- β-Si3N4(0001) with 6.0 NH and 6.0 Si-H per nm², etch step (*N)2(*NH)SiH + H2O(g) → (*N)2SiH(OH)···*NH2 (H2O adding across the Si-N back bond (to *NH)), A_cell = 1.50 nm²: rev-vdW-DF2//r2SCAN+rVV10 (remark: r2SCAN+rVV10 missed its lab check on barriers) E_act (adsorbed reactants → TS) 1.48 eV, TS energy relative to isolated reactants 1.11 eV, ΔE‡_rev 0.56 eV, overall reaction barrier, taken as the greatest climb from any state to one after it 1.48 eV
- Mn-substituted SiGe (F-43m, Ge-site dopant fraction 6.25%, dopant concentration 1.5×10²¹ cm⁻³), ordered alloy, periodically repeated neutral dopants, lattice constants fixed at the undoped r2SCAN values, no SOC: LAK on r2SCAN geometries (remark: not checked against measurements; its carriers are neither clearly free nor bound; the valence band edge is ill-defined) ΔE on doping, lowest split VBM level (majority spin) -0.581 eV, spectral weight of the lowest majority-spin VBM-derived level 40 %, dopant-induced shift ΔE of the second-lowest sublevel of the majority-spin valence-band edge 0.857 eV, spectral weight of the second-lowest majority-spin level derived from the valence-band edge 55 %
- RuAl (Pm-3m, No. 221), Ga diffusion via vacancies, substitutional on the Al site, paired with V_Al: RPBE on r2SCAN geometries (remark: not checked against measurements; a structure wasn't relaxed in its final electronic state; the vacancy wasn't relaxed in its final electronic state; in the lowest pair an atom of Ru has filled the Al vacancy and left its own site empty) binding energy of the solute–vacancy pair (positive values mean binding) 0.14 eV
- bare Ir(111), band of the skeletal bend at CH bonded to two C and Pt (mixed with the skeletal bend at C bonded to three C; the lower in wavenumber of 2 such; 2 modes per cell) at the reacting site after the step Pt(MeCp)Me3 → Pt(MeCp)Me2* + Me*, 1.0 nm² cell: r2SCAN+rVV10 (remark: such values missed their lab check in r2SCAN+rVV10; other bonds also changed, which the equation doesn't show; the product may have lower forms) lowest harmonic normal-mode frequency within the band 310 cm⁻¹, harmonic wavenumber of the highest mode in the band 323 cm⁻¹
- amorphous In-Zn oxide (In:Zn = 1:3), O atom (bonded to 4 Zn at 1.91 to 2.03 Å), defect-free, quenched sample 5: HSE06 on r2SCAN geometries (remark: such values missed their lab check; a learned potential made the glass) electric quadrupole coupling constant C_Q of the O-17 nucleus 1.17 MHz
- amorphous Al2O3 with 7.2 OH groups/nm², C atom (bonded to N and 3 C) of intact adsorbed Ta(NtBu)(NEt2)3, adsorbed at an areal density of 0.45/nm²: HSE06 ΔSCF on r2SCAN+rVV10 geometries (remark: its lab check passed, but had no case like this; one small patch, and a learned potential made the glass; the surface is metastable, as it has a lower form; at best metastable, as a reacted form is lower) BE(C 1s) relative to E_vac of the surface prior to adsorption (single-line experimental calibration) 290.39 eV
- adsorbate-free Mo (110) facet, surface Mo atom (bonded to 10 Mo, and to C and Hf of the adsorbate; 0.1 Å above the adsorbate-free surface's top heavy atom) beside intact adsorbed Hf(MeCp)2Me(OMe), adsorbed at an areal density of 0.65/nm²: PBEsol ΔSCF on r2SCAN+rVV10 geometries (remark: its lab check passed, but had no case like this; partly dissociated, with a bond stretched by over 18%; at best metastable, as a reacted form is lower) BE(Mo 3d5/2) relative to the Fermi edge with single-line experimental calibration 227.70 eV, Mo 3d5/2 core-level shift with respect to the substrate line -0.19 eV
- single Cu adatom on Mn-substituted Ta(110) (Mn in 1/4 of the top layer): r2SCAN+rVV10 (remark: this method missed its lab check on metal adatoms; the clean slab's structure differs between functionals; the added element's arrangement is assumed) adsorption energy referenced to the isolated gas-phase atom (negative if bound) -4.082 eV
- fluorite CeO2, Be-for-Ce substitution: DD-RSH-CAM upper limit of the stable charge-state range 4 e, lowest thermodynamically stable charge state -2 e
- dissociation of adsorbed HCOOH into adsorbed HCO and adsorbed OH on Ru(0001) bearing 1.9 1,3-cyclohexadiene molecules per nm², 1.59 nm² cell, chd: 1,3-cyclohexadiene: harmonic transition-state theory on RPBE//rev-vdW-DF2 log10(kf/s⁻¹) at 200 °C 7.0, log10(kf/s⁻¹) at 300 °C 8.0, log10(kf/s⁻¹) at 400 °C 8.6
- amorphous Ga2O3, Ga atom (bonded to 5 O; to 4 O without the defect; 3.90 Å from the defect) at interstitial H (charge -1; as H on metal; nearest metals Ga at 1.6 Å, Ga at 1.8 Å, Ga at 3.3 Å, Ga at 3.3 Å and Ga at 3.4 Å): LAK on r2SCAN geometries (remark: such values missed their lab check; a learned potential made the glass; usually not the lowest form at this charge) NQCC C_Q for Ga-71 22.7 MHz
- AlN(10-10) passivated with one OH group on every outermost Al and one H atom on every outermost N, band of the N-H stretch of hydrogen-bonded NH bonded to three Al (one mode per cell) at the reacting site after the step O-H* + HfCl4 → O-HfCl3* + HCl, 0.9 nm² per periodic cell: HSE06-D3(BJ) (remark: the product may have lower forms) average length of the stretching bonds 1.028 Å